Within r2SCAN, a B$_{i}$ (q = 0) center in Zr$_{6}$CoAs$_{2}$ (zirconium cobalt arsenide) (P31m, #157) (27-atom host supercell) is found to have an electronic density of states near the Fermi level (within about 0.4 eV) of 0.662 states/eV per atom.
Within PBEsol, a Zn$_{Pt}$ center (4-fold site) in diplatinum silicide (Pt$_{2}$Si) (P31m, #157) (sublattice concentration 1/18) is found to have a lattice constant a of 6.542 Å, a c of 3.512 Å, an average bond length at the dopant site (4 nearest neighbors) of 2.546 Å and a relative change in volume per atom of -0.017 %.
A film, in (11-20) orientation, of InGaTe (indium gallium telluride) (t ≈ 8 Å, outermost In atoms replaced with Y) was studied in PBEsol, where its work function Φ equals 4.07 eV.
Within BEEF-vdW, ScSiTe$_{5}$Y$_{4}$ (C2/m, #12) (remark: doubtful: it includes the strain energy of another functional's geometry) is found to have a formation energy of -1.25 eV per atom.
Within TM, the (010) face of Ir$_{2}$Si (iridium silicide) (Pnma, #62) (film thickness 4.0 Å) (remark: doubtful: it includes the strain energy of another functional's geometry) is found to have a surface energy of 2.84 J m⁻².
TaNi3 (P63/mmc) was studied in r2SCAN+SOC, where its electronic density of states near the Fermi level (within about 0.4 eV) equals 0.498 states/eV per atom.
the Rh-Ni compound RhNi$_{3}$ (Pmmn, #59) was studied in PBEsol, where its calculated energy gap equals 0.00 eV.
Within LDA, a (11-20)-oriented SbSc$_{2}$Te surface (R3m, #160) (film thickness 4.0 Å) is found to have an electronic density of states near the Fermi level (within about 0.2 eV) of 1.008 states/eV per atom.
As$_{2}$CdCoMgO$_{8}$ (P1, #1) was studied in PBEsol, where its volumetric mass density equals 4.761 g cm⁻³, its mean NN distance equals 1.790 Å, its lattice constant a equals 5.276 Å, its b equals 5.278 Å, its c equals 6.783 Å and its average distance from Mg to its 5 nearest neighbors equals 2.045 Å.
A Sn$_{Pb}$ (q = 0) center (next to 6 Se) in Pb$_{2}$Se$_{5}$Sn$_{8}$Te$_{5}$ (P1, #1) (40-atom host supercell, chemical potentials taken from the elemental phases) was studied in PBEsol, where its formation energy equals 0.23 eV.
Within OFR2, the (100) face of Mo-Ni compound MoNi$_{4}$ (I4/m, #87) (film thickness 11.3 Å) is found to have an electronic density of states near the Fermi level (within about 0.2 eV) of 0.957 states/eV per atom.
Within LDA, a Cl$_{Te}$ center (site 2 of 3) in a sheet of bismuth telluride (Bi$_{2}$Te$_{3}$) (sublattice concentration 1/18) (remark: doubtful) is found to have a work function Φ of 4.29 eV.